First-principles data

- TeZr3 (110) [P4/mmm, #123], film 5.2 angstroms in thickness: HISS computed energy gap 0.0 eV
- Ge4Si2Ti3 [C2, #5]: HSE06 computed energy gap 0.0 eV
- AgGa6Sr [P4/mmm, #123]: r2SCAN computed energy gap 0.0 eV
- stannite-type CuGaSe4Zn2: PBE0 computed energy gap 2.4 eV
- Br2CoCrS2 [P21/m, #11]: HSE03 computed energy gap 1.2 eV
- Mo4Sc3 [I4/mmm, #139]: HISS computed energy gap 0.0 eV
- corundum-type In2S3 (10-10), film 7.6 angstroms in thickness: sX-LDA computed energy gap 2.1 eV [lab value: bulk In2S3 (I41/amd): band gap 1.96 eV]
- Co15Mo3NbPt3Ta2 [P1, #1]: r2SCAN computed energy gap 0.0 eV
- Cl2Mg2Te [C2/m, #12]: LDA computed energy gap 1.3 eV
- BaPd2Sb2Zr [P-3m1, #164]: r2SCAN computed energy gap 0.0 eV
- In7La4Li2MgPt2 [P1, #1]: PBEsol computed energy gap 0.0 eV
- K4Pt2Se3Te [Cm, #8]: MS2 computed energy gap 1.1 eV